Simulation summary

1. bare α-quartz SiO2(0001), closed by siloxane bridges, reaction H2S → SH* + H* (dissociative adsorption), 1.44 nm² cell: HSE06-D3(BJ)//r²SCAN+rVV10 (remark: not checked against measurements) adsorption energy before reaction (negative if bound) -0.23 eV
2. H-terminated Si(001)-(2×1) under −3.0% in-plane strain, reaction GeH4(g) + H* → GeH3* + H2(g) (exchange with a surface group; the two bonds swap partners) at a surface Si atom, surface supercell of 2.22 nm²: ωB97M-V//r²SCAN+rVV10 (remark: not checked against measurements) adsorption energy before reaction (negative if bound) -0.23 eV, reaction energy (from the separated reactants to the separated products) -0.25 eV, reaction energy (from the separated reactants to the adsorbed products, before desorption) -0.31 eV, desorption energy of the gaseous product 0.06 eV